hafnium pyroarsenate (C2/c, monoclinic) by r2SCAN → hole effective mass along the b axis 3.2 m₀, hole effective mass at 12° from [10−1] 3.4 m₀, hole effective mass at 7° from [101] 20 m₀
InGaAl2O6 (C2/c, monoclinic) by r2SCAN → effective mass of holes at 7° to the a-axis 1.1 m₀, hole effective mass at 7 degrees from the direction perpendicular to the ab plane 3.6 m₀, hole effective mass along the b axis 19 m₀
Hg2Cd2ZnSe5 (I-4m2, tetragonal) by r²SCAN+rVV10 → ab-plane hole mass 0.54 m₀, hole effective mass along [001] 1.1 m₀
MnTaO4 (P2/c, monoclinic) by r²SCAN+U → hole effective mass at 10° from [10−1] 0.62 m₀, hole effective mass along the b axis 1.2 m₀, hole effective mass at 6° from [101] 8.5 m₀